Calculated properties

- BPSe4 (No. 82): WC electron effective mass 1.17 m_0
- Cd6Se5Te (No. 25), neutral Cd-site vacancy (V(Cd)) (site 4 of 4), 24-atom cell: DFT (r2SCAN) (remark: doubtful: the moment doesn't fit the electron count, so bands are partly filled on this k-mesh) calculated largest eigenvalue gap in the neighborhood of the Fermi level 1.067 eV, calculated E_gap (HOMO-LUMO) 0.000 eV
- (100) As3CuGe2 surface (No. 44), 5.9 Å film: DFT (r2SCAN) E_vac − E_F 5.1 eV
- VTa2NbC4 (R3m), (11-20) surface, 7.7 Å film: hybrid DFT (HSE06) (remark: doubtful: it includes the strain energy of another functional's geometry) surface formation energy 3.4 J m⁻²
- LaAgPb (P63mc), (11-20) surface, 9.7 Å film: DFT (r2SCAN) mean nearest-neighbor separation 2.943 angstrom, slab thickness between the outermost nuclei 7.696 angstrom, separation of the closest pair of atoms 2.865 angstrom
- (101) Ru3Si2Zn surface (No. 123), 11.1 Å film: DFT-PBEsol E_vac − E_F 4.5 eV
- O6Pb2RuTi (No. 6): SCAN+rVV10 (remark: doubtful: the gap is so narrow that the bands may be inverted) hole effective mass (harmonic mean over directions) 1.916 m_0
- MnCuO2 (I4122): rMS-RPBEl (remark: doubtful: it includes the strain energy of another functional's geometry) ΔH_f -1.0 eV atom⁻¹
- ordered WS0.75Te1.25 (No. 8): r2SCAN+rVV10 volume 23 A^3/atom
- Cu4In3Te8Tl (No. 5): hybrid DFT (HSE06) (remark: doubtful: it includes the strain energy of another functional's geometry) formation energy referenced to the I-42d phases of CuInTe2 and CuTlTe2 0.241 meV atom⁻¹
- Br2Cl4Ti3 (No. 1): DFT (LDA) (remark: doubtful) electron effective mass 1.08 m_0
- GeNiPd (No. 129), In-on-Ni substitution (In(Ni)), 1 in 8: PET-OMat-S (machine-learned potential) substitutional energy 2.4 eV